NiCuAl (P3m1) was studied in PBEsol, where its a equals 2.651 angstrom, its c equals 5.972 angstrom, its mass per unit volume equals 6.820 g/cm^3, its ⟨dNN⟩ equals 2.462 angstrom and its average nearest-neighbor distance around Al (CN = 12) equals 2.579 angstrom.

A nanosheet of SnS2 (two layers, turned 180°, S over a deeper S) was studied in HSE06+D3(BJ), where its VBM depth below vacuum equals 7.30 eV.

PtIrW2Mo2Nb2 (P1) (4 + 4 superlattice) was studied in PW91 (remark: doubtful: it includes the strain energy of another functional's geometry), where its E_f equals -0.18 eV atom⁻¹.

Within MACE-MPA-0 (machine-learned potential), L10 NiPd (P4/mmm) (1 + 1 superlattice) is found to have a bulk modulus of 175 GPa.

CoMnLa2SiGe (Pm) (2 + 2 superlattice) was studied in PBEsol, where its atomic volume equals 19.7 Å^3/atom.

A nanosheet of GeBi2Te4 was studied in rev-vdW-DF2, where its VBM depth below vacuum equals 5.37 eV.

ordered Si0.5Ge0.5 (Pmma) (4 + 4 superlattice) was studied in LDA, where its atomic volume equals 20.8 Å^3/atom.

Mg2SeSO2 (R3m) (1 + 1 superlattice) was studied in PBE (remark: doubtful: it includes the strain energy of another functional's geometry), where its E_f equals -1.12 eV atom⁻¹.

Within PBEsol, NiYC2 (Amm2) is found to have a computed energy gap of 0.00 eV.

Within PBE, AlGaPAs (Pmm2) (1 + 1 superlattice) is found to have a computed energy gap of 1.25 eV.

Within PBE+D3(BJ), HfZrS2Se2 (P3m1) (1 + 1 superlattice) is found to have a bulk modulus of 38 GPa.

tetragonal BaO2 was studied in r2SCAN, where its directional harmonic mean hole mass ⟨1/mh*⟩⁻¹ equals 2.892 m₀.

KGeSb (P63mc) was studied in PET-OMAD-S (machine-learned potential), where its E_f equals -0.27 eV atom⁻¹.

A nanosheet of HfS2 (two layers, turned 180°, S over Hf) was studied in PBE+D3(BJ), where its computed energy gap equals 1.14 eV.

Within PBE, NiCoGeSi (Pm) (1 + 1 superlattice) is found to have a DOS near EF (about ±0.4 eV) of 0.427 states/eV per atom.

ordered TaNbCTe0.5S0.5 (Pmm2) (1 + 1 superlattice) was studied in PET-OMAD-S (machine-learned potential), where its E_f equals -0.39 eV atom⁻¹.

Within PBE+D3(BJ), a nanosheet of ordered In0.5Ga0.5S0.5Se0.5 (two layers, parallel, S over a hollow) (remark: doubtful) is found to have an electron affinity (EA) of 4.04 eV.

PtPdSr (Imma) (1 + 1 superlattice) was studied in PBE, where its E_f equals -0.75 eV atom⁻¹.

A nanosheet of BiSbSe3 was studied in vdW-DF-C09, where its E_f equals -0.28 eV atom⁻¹.

Within revPBE, ReNbP2 (Pmm2) is found to have a DOS near EF (about ±0.4 eV) of 0.478 states/eV per atom.

ordered ScTa0.5Nb0.5Ru2 (P4/nmm) (2 + 2 superlattice) was studied in SevenNet-l3i5 (machine-learned potential), where its Voigt–Reuss–Hill shear modulus equals 50.43 GPa, its VRH Young's modulus equals 139.4 GPa, its Poisson's ratio (Hill) equals 0.382, its vL (polycrystal) equals 5.179 km s⁻¹, its polycrystalline transverse sound velocity equals 2.264 km s⁻¹ and its ΘD (elastic) equals 300.8 K.

Within PBE, NiCoFe (Pmc21) (2 + 2 superlattice) is found to have an E_f of 0.03 eV atom⁻¹.

Within PBE, SnZrS3Te (P2) (2 + 2 superlattice) is found to have an E_f of -0.67 eV atom⁻¹.

MgCsBr3 (P63/mmc) was studied in HSE06@PBE, where its computed energy gap equals 5.40 eV.